Computed values

r2SCAN predicts that a N substitutional on O in HZO [Pc, no. 7] (O site, 2 Hf + 2 Zr neighbours at a mean 2.19 Å, net moment 1 μB at charge +4 and 0 μB at charge +3) (remark: it has rearranged away from the named sites; one charge is never the lowest (negative U); such barriers missed their lab check, and real ones can be far lower) has an Eb,n (classical, CC diagram, q = +4 before capture) of 1.70 eV.
HISS predicts that a Mn substitutional on Y in cubic yttrium oxide (Y site in a shell of 6 O, mean radius 2.28 Å, charge states +2 and +1 with net moments of 4 μB and 3 μB respectively) (remark: the same atoms are lower as another defect; the carrier changes its orbital on the way; the host also self-traps holes; such barriers missed their lab check, and real ones can be far lower) has a classical hole-capture energy barrier from the crossing of the configuration-coordinate curves, initial charge +1 of 0.10 eV and a Marcus barrier for hole capture in charge state +1 of 0.09 eV.
HSE06 gives a Re substitutional on Ti in rutile (titanium dioxide) (μ_tot(q = +2) = 1 μB, μ_tot(q = +1) = 2 μB, q = +1 in a metastable atomic configuration) (remark: depends on the cell's size; the host also self-traps holes; such barriers missed their lab check, and real ones can be far lower) a classical hole-capture energy barrier from the crossing of the configuration-coordinate curves, initial charge +1 of 0.56 eV and a Marcus barrier for hole capture in charge state +1 of 0.54 eV.
r2SCAN predicts that Cu at an interstitial site in zinc-blende SiGe (ordered-alloy cell, N↑ − N↓ equivalent to 0 μB with defect charge +1 and 1 μB with defect charge 0) (remark: such barriers missed their lab check, and real ones can be far lower) has an Eb,n (classical, CC diagram, q = +1 before capture) of 1.86 eV, an Eb (Marcus), electron capture, q = +1 of 0.58 eV and a classical hole-capture energy barrier from the crossing of the configuration-coordinate curves, initial charge 0 of 2.35 eV.
DD-r2SCAN predicts that a Cd substitutional on Zr in m-zirconia (spin magnetic moments of 0 and 1 μB in charge states 0 and -1, respectively) (remark: a lower electronic state was found; one charge is never the lowest (negative U); one vibration describes it poorly; from an extrapolated curve; such barriers missed their lab check, and real ones can be far lower) has an Eb,n (classical, CC diagram, q = 0 before capture) of 0.00 eV and an Eb (Marcus), electron capture, q = 0 of 0.04 eV.
DD-r2SCAN predicts that a C substitutional on O in sapphire (alumina) (spin magnetic moments of 1 and 0 μB in charge states +3 and +2, respectively) (remark: it has rearranged away from the named sites; such barriers missed their lab check, and real ones can be far lower) has a classical hole-capture energy barrier from the crossing of the configuration-coordinate curves, initial charge +2 of 0.39 eV and a Marcus barrier for hole capture in charge state +2 of 0.36 eV.
DD-r2SCAN predicts that N on O's site next to a vacancy of Ga in β-Ga2O3 [C2/m] (on the Ga site with 4 O neighbours at a mean 1.84 Å and the O site with 3 Ga neighbours at a mean 1.87 Å, net spin 0 μB at charge -2 and 1 μB at charge -3) (remark: one charge is never the lowest (negative U); a lower electronic state was found; the pair isn't bound at some charges; one vibration describes it poorly; such barriers missed their lab check, and real ones can be far lower) has an Eb,n (classical, CC diagram, q = -2 before capture) of 0.38 eV.
r2SCAN predicts that an As substitutional on O in zinc oxide (spin magnetic moments of 0 and 1 μB in charge states +3 and +2, respectively) (remark: it has rearranged away from the named sites; the same atoms are lower as another defect; a lower electronic state was found; one charge is never the lowest (negative U); one vibration describes it poorly; such barriers missed their lab check, and real ones can be far lower) has a classical hole-capture energy barrier from the crossing of the configuration-coordinate curves, initial charge +2 of 0.90 eV.
DD-r2SCAN gives the complex formed by a Be substitutional on Ga and a F substitutional on N in gallium nitride (spin magnetic moments of 1 and 0 μB in charge states 0 and -1, respectively) (remark: one charge is never the lowest (negative U); from an extrapolated curve; such barriers missed their lab check, and real ones can be far lower) a classical hole-capture energy barrier from the crossing of the configuration-coordinate curves, initial charge -1 of 1.06 eV.
HISS gives O on As's site next to a vacancy of As in zinc-blende GaAs [F-43m] (net spin 1 μB at charge -1 and 0 μB at charge -2, in a metastable form at charge -1) (remark: one charge is never the lowest (negative U); the same atoms are lower as another defect; one vibration describes it poorly; such barriers missed their lab check, and real ones can be far lower) an Eb,n (classical, CC diagram, q = -1 before capture) of 0.06 eV and an Eb (Marcus), electron capture, q = -1 of 0.01 eV.
DD-r2SCAN predicts that a N substitutional on S in zinc-blende ZnS [F-43m, no. 216] (spin magnetic moments of 0 and 1 μB in charge states +1 and 0, respectively) (remark: it has rearranged away from the named sites; one vibration describes it poorly; such barriers missed their lab check, and real ones can be far lower) has a classical hole-capture energy barrier from the crossing of the configuration-coordinate curves, initial charge 0 of 0.98 eV.
r2SCAN predicts that Al on Si's site next to Pt on Si's site in diamond cubic Si [Fd-3m] (net spin 0 μB at charge +1 and 1 μB at charge 0) (remark: from an extrapolated curve; such barriers missed their lab check, and real ones can be far lower) has an Eb,n (classical, CC diagram, q = +1 before capture) of 1.86 eV.
DD-r2SCAN predicts that a Ti substitutional on Al in aluminum nitride (spin magnetic moments of 1 and 2 μB in charge states 0 and -1, respectively) (remark: such barriers missed their lab check, and real ones can be far lower) has an Eb,n (classical, CC diagram, q = 0 before capture) of 0.08 eV and an Eb (Marcus), electron capture, q = 0 of 0.06 eV.
r2SCAN gives interstitial W in monoclinic HfO2 [P21/c] (net spin 0 μB at charge +6 and 1 μB at charge +5) (remark: an unsure charge correction; the host also self-traps holes; such barriers missed their lab check, and real ones can be far lower) a classical hole-capture energy barrier from the crossing of the configuration-coordinate curves, initial charge +5 of 0.07 eV and a Marcus barrier for hole capture in charge state +5 of 0.07 eV.
r2SCAN gives a Rh substitutional on Ti in tetragonal strontium titanate (spin magnetic moments of 3 and 2 μB in charge states +2 and +1, respectively) (remark: the carrier changes its orbital on the way; depends on the cell's size; may include a distortion of the host itself; from an extrapolated curve; such barriers missed their lab check, and real ones can be far lower) an Eb,n (classical, CC diagram, q = +2 before capture) of 0.63 eV, an Eb (Marcus), electron capture, q = +2 of 0.70 eV and a Marcus barrier for hole capture in charge state +1 of 0.05 eV.
HSE06 gives the complex formed by a Sc substitutional on Si and a C interstitial in 4H-silicon carbide [P63mc, no. 186] (Si(k) site, total magnetization 0 μ_B (q = +1) and 1 μ_B (q = 0)) (remark: from an extrapolated curve; such barriers missed their lab check, and real ones can be far lower) an Eb,n (classical, CC diagram, q = +1 before capture) of 0.34 eV and a classical hole-capture energy barrier from the crossing of the configuration-coordinate curves, initial charge 0 of 0.32 eV.
HISS predicts that a vacancy of Si in ZrSiO4 [I41/amd] (net spin 0 μB at charge -2 and 1 μB at charge -3, in a metastable form at charge -3) (remark: one charge is never the lowest (negative U); such barriers missed their lab check, and real ones can be far lower) has an Eb,n (classical, CC diagram, q = -2 before capture) of 0.00 eV and an Eb (Marcus), electron capture, q = -2 of 0.00 eV.
HISS gives interstitial H next to interstitial O in bixbyite In2O3 [Ia-3] (net spin 1 μB at charge +2 and 0 μB at charge +1, in a metastable form at charge +2) (remark: the pair isn't bound at some charges; the host also self-traps holes; such barriers missed their lab check, and real ones can be far lower) a classical hole-capture energy barrier from the crossing of the configuration-coordinate curves, initial charge +1 of 0.14 eV.
DD-r2SCAN predicts that the complex formed by a substitutional As dopant and H at an interstitial site in diamond (carbon) (spin magnetic moments of 0 and 1 μB in charge states +2 and +1, respectively) (remark: the pair isn't bound at some charges; from an extrapolated curve; such barriers missed their lab check, and real ones can be far lower) has an Eb,n (classical, CC diagram, q = +2 before capture) of 0.72 eV.
HISS predicts that the complex formed by a Sn substitutional on Ga and the Zn vacancy in IGZO [P2/m, no. 10] (cation-ordered structure, total magnetic moment 1 μB for q = +2 and 0 μB for q = +1) (remark: one charge is never the lowest (negative U); such barriers missed their lab check, and real ones can be far lower) has an Eb,n (classical, CC diagram, q = +2 before capture) of 0.08 eV, an Eb (Marcus), electron capture, q = +2 of 0.10 eV, a classical hole-capture energy barrier from the crossing of the configuration-coordinate curves, initial charge +1 of 0.00 eV and a Marcus barrier for hole capture in charge state +1 of 0.00 eV.
DD-r2SCAN predicts that the complex formed by a F substitutional on O and H at an interstitial site in alpha-quartz silica (spin magnetic moments of 1 and 0 μB in charge states +1 and 0, respectively) (remark: one charge is never the lowest (negative U); one vibration describes it poorly; from an extrapolated curve; such barriers missed their lab check, and real ones can be far lower) has a classical hole-capture energy barrier from the crossing of the configuration-coordinate curves, initial charge 0 of 0.06 eV.
r2SCAN predicts that the Ge vacancy in hexagonal germanium dioxide (μ_tot(q = 0) = 0 μB, μ_tot(q = -1) = 1 μB, q = 0 in a metastable atomic configuration) (remark: a lower electronic state was found; it has rearranged away from the named sites; one charge is never the lowest (negative U); one vibration describes it poorly; such barriers missed their lab check, and real ones can be far lower) has a classical hole-capture energy barrier from the crossing of the configuration-coordinate curves, initial charge -1 of 0.02 eV.
r2SCAN predicts that interstitial H next to interstitial H in beta-Si3N4 [P63/m] (net spin 1 μB at charge -1 and 0 μB at charge -2, in a metastable form at charge -2) (remark: one charge is never the lowest (negative U); the pair isn't bound at some charges; such barriers missed their lab check, and real ones can be far lower) has an Eb,n (classical, CC diagram, q = -1 before capture) of 0.38 eV.
DD-r2SCAN gives an Os substitutional on Mg in magnesium oxide (spin magnetic moments of 1 and 0 μB in charge states +1 and 0, respectively) (remark: the carrier changes its orbital on the way; from an extrapolated curve; such barriers missed their lab check, and real ones can be far lower) a classical hole-capture energy barrier from the crossing of the configuration-coordinate curves, initial charge 0 of 2.26 eV.